[DFT-HSE06] monoclinic PbSnGeTe₃ [Cm]: calculated energy gap = 0.80 eV
[DFT-HSE06] orthorhombic Cu₂Pt₄SiB₂S₁₀ [P222₁]: calculated energy gap = 1.65 eV
[DD-RSH-CAM with spin-orbit coupling] trigonal Nb(BO₃)(TeO₃) [P3]: calculated energy gap = 5.00 eV
[DFT-HSE06] HfZrCl8 [Cc]: calculated energy gap = 4.14 eV